## the gas-phase dissociation V(O)H3 → VH3 + O
PBE0-D3(BJ)//ωB97X-D3(BJ) results
remark: not checked against measurements
bond dissociation energy at 0 K: 5.85 eV

## (NH2 + H)/AlN(10-10) at full coverage (one NH2 atop each surface Al, one H atop each surface N), band of the symmetric N-H stretch of weakly hydrogen-bonded NH2 bonded to Al (2 modes per cell) at the reacting site before the step N-H* + SiMe3(NMe2) → N-SiMe3* + HNMe2, 0.9 nm² cell
r2SCAN+rVV10 results
harmonic wavenumber (intensity-weighted mean): 3445 cm-1
harmonic wavenumber with D in place of H: 2497 cm-1

## P21/c monoclinic phase of HfO2 with Si dopants occupying 6.25% of cation sites, clamped to the polar phase's (001) plane at +3% biaxial strain, in its own lowest orientation, one quasi-random Hf30Si2O64 cell
DFT (PBEsol) results
remark: not checked against measurements
mean static permittivity (at fixed strain): 18.2
static permittivity normal to the film (at fixed strain, with its long axis in the film's plane and its twofold axis in the film's plane): 19.9
mean optical permittivity: 4.84
lowest principal static permittivity (at fixed strain): 15.8
middle principal static permittivity (at fixed strain): 18.6
highest principal static permittivity (at fixed strain): 20.1

## 4H-SiC:Ge (P63mc, [Ge] = 1.0×10²¹ cm⁻³, 2.08% of C sites), periodic array of neutral dopants, site beside 4 Si (quasi-cubic), at the undoped r2SCAN lattice, site symmetry 3m, no spin-orbit coupling
TASK on r2SCAN geometries results
remark: not checked against measurements; another form is close in energy, and other methods may prefer it
shift on doping of the lowest level into which the conduction band edge splits: -0.068 eV
spectral weight of the lowest level into which the conduction band edge splits: 23 %
shift on doping of the second-lowest level into which the conduction band edge splits: -0.009 eV
spectral weight of the second-lowest level into which the conduction band edge splits: 58 %
shift on doping of the third-lowest level into which the conduction band edge splits: 0.130 eV
spectral weight of the third-lowest level into which the conduction band edge splits: 9 %

## the reaction CH2CHCHCH2* + O* → CH2CHCHCH* + OH* on Ru(0001)
harmonic transition-state theory on optB88-vdW//rev-vdW-DF2 results
remark: the same calculation in rev-vdW-DF2 missed its lab check on barriers
log10 of the forward rate constant in s⁻¹ (200 °C, per site at unit coverages): -1.5
log10 of the forward rate constant in s⁻¹ (300 °C, per site at unit coverages): 1.1
log10 of the forward rate constant in s⁻¹ (400 °C, per site at unit coverages): 2.9
log10 of the backward rate constant in s⁻¹ (300 °C, per site at unit coverages): 4.3

## gas-phase dissociative ionization e⁻ + GeH3(NHMe) → GeH3⁺ + NHMe + 2 e⁻
ωB97M-V//ωB97X-D3(BJ) results
remark: not checked against measurements
thermochemical threshold energy at 0 K: 11.13 eV

## uncoated TiN(100) substrate, ordered monolayer of the phosphonic acid C12H27O3P (R-PO(OH)2 → RPO3H* + ½ H2, R = dodecyl)
r2SCAN+rVV10 on rev-vdW-DF2 geometries results
remark: not checked against measurements; a small difference, which magnifies errors
reaction energy per added molecule (on going from 3.20 to 3.74 per nm², negative if favourable): -4.7 eV
reaction energy per added molecule (on going from 3.74 to 4.48 per nm², negative if favourable): -4.7 eV

## gaseous GeMe3Br, name: bromotrimethylgermane
CCSD(T)//ωB97X-D3(BJ) results
remark: not checked against measurements; the ion is at best metastable; a dipole-bound anion wouldn't show in this basis
adiabatic electron affinity (the anion is in loosely held pieces): -0.17 eV

## Si(100)-(2×1), with one OH and one H on each dimer, and every OH on the same side of the row, C atom (in C12H33HfN4; bonded to 3 H and N; one of 4 alike) of reacted Hf(NEtMe)4 (turned into C12H33HfN4 (with H from the slab, on O)), coverage 0.42 per nm²
HSE06 ΔSCF on r2SCAN+rVV10 geometries results
remark: its lab check passed, but had no case like this; other products may be lower
core-level C 1s binding energy (from the vacuum level of the adsorbate-free surface, calibrated to one measured line): 289.50 eV

## ionizing electron collision that splits a free PN molecule to give N + P⁺ + 2e, parent molecule: phosphorus mononitride
CCSD(T)//ωB97X-D3(BJ) results
remark: not checked against measurements
thermochemical threshold energy at 0 K: 16.56 eV

## cadmoselite (CdSe), P(Se) center
DD-RSH-CAM results
distance from the P atom to its nearest neighbour, Se (charge +5): 2.30 Å
displacement of the P atom from the lattice site (charge +5): 2.31 Å
distance from the P atom to its nearest neighbour, Se (charge +3): 2.31 Å
displacement of the P atom from the lattice site (charge +3): 2.32 Å
distance from the P atom to its nearest neighbour, Se (charge +1): 2.34 Å
displacement of the P atom from the lattice site (charge +1): 0.98 Å

## SiHCl3* dissociation to SiCl3* + H* at the (110) surface of tungsten
RPBE//rev-vdW-DF2 results
remark: it probably has a faster way to split; the saddle is mainly another motion than the bond's breaking; the reactant is unbound in this method, so this means little; the top lies below the separated reactants or products
activation barrier from the adsorbed reactant: -0.17 eV